At the r2SCAN meta-GGA level, a (100)-oriented surface of Ba16W7ReO39N (Cm) shows a γ_surf of 0.60 J m⁻². At the r2SCAN meta-GGA level, AcAu (Cmcm) shows a density ρ of 11.49 g/cm3, an E_coh of 4.37 eV per atom and a D(E_F) of 0.606 per eV per atom.